DFT results

| Compound | Case | Functional | Average distance between the defect N and its 3 neighbouring Al atoms in a supercell of 72 lattice sites sampled at a single k-point [Å] | Total spin moment m_spin [Bohr magnetons] |
|---|---|---|---|---|
| wurtzite AlN | hafnium on the aluminum site paired with the nitrogen self-interstitial (Hf_Al–Nᵢ), charge state -2, Cs symmetry | r2SCAN | 1.972 | 0 |